When the gas-phase addition reaction of MoO2Br2 with CH4 giving Mo(CH3O)(OH)Br2 is calculated with ωB97X-D3(BJ), the activation entropy at 298 K and 1 bar (from separated reactants, singlet path) is -137.2 J/(mol K) and the zero-point contribution to the activation enthalpy (from separated reactants, singlet path) is 0.7 kJ/mol.

We ran DFT (r2SCAN) on Mg in solid solution in tantalum disilicide (P6222, hexagonal) (chemical-potential range limited by precipitation of the pure elements or by vacancies forming spontaneously, without other compounds as competing phases) (remark: this method missed its lab check) and found that its equilibrium activation energy of diffusion by Si vacancies, from its most stable site (Ta-rich) is 2.25 eV and its equilibrium activation energy of diffusion by Si vacancies, from its most stable site (Si-rich) is 2.94 eV.

We ran CCSD(T)//ωB97X-D3(BJ) on gaseous Al(O2CH) (name: (formato)aluminium) (remark: not checked against measurements) and found that its vertical ionization energy is 8.63 eV and its adiabatic ionization energy is 8.30 eV.

We ran RPBE-D3//r2SCAN+rVV10 on SiMeCl3 adsorbed on bare α-Al2O3(0001) (coverage 0.73 per nm², reacted: split into SiCH3Cl2 (on Al and O) and Cl (on Al), 1 Si-Cl bond opened) (remark: not checked against measurements; other products may be lower) and found that its reactive adsorption energy from the gas (negative if exothermic) is -2.26 eV.

We ran B2GP-PLYP-D3(BJ)//ωB97X-D3(BJ) on gas-phase negative ion formation via e⁻ + SiClI → SiCl⁻ + I (remark: not checked against measurements) and found that its thermochemical threshold energy at 0 K is 1.76 eV.

We ran one-shot HSE06 on r2SCAN+rVV10 orbitals and geometries on a vacuum-separated HfO2 (111) slab containing 5 cation planes and constructed from the cubic structure (space group Fm-3m) (at +1.5% biaxial strain, bare, held to its symmetry) (remark: not checked against measurements) and found that its energy of the equally strained crystal that it was cut from relative to the bulk monoclinic (P21/c) phase without strain is 252.5 meV per cation.

When an O atom (bonded to O and Si of the surface) of reacted atomic O (turned into HO2 (with OH from the slab, on Si)) on (0001) surface of 4H-SiC with every top-layer Si atom terminated by a single OH (surface coverage 1.02 nm⁻²) is calculated with r2SCAN on r2SCAN+rVV10 geometries (remark: an idealized termination; other products may be lower), the Bader charge of O (ground state) is -0.82 e.

When an unsupported 0.77-nm-thick nanosheet with (100) faces, made of nickel monosilicide (Pnma, orthorhombic) (12 atomic layers thick, terminated on each side by Si 0.87 Å above the next Ni plane before relaxation, ordered top-side F adsorption at 5.4×10¹⁴ atoms/cm²) is calculated with RPBE on rescaled r2SCAN geometries, the density of states at the Fermi level (per atom of the conductor) is 0.527 states/(eV atom).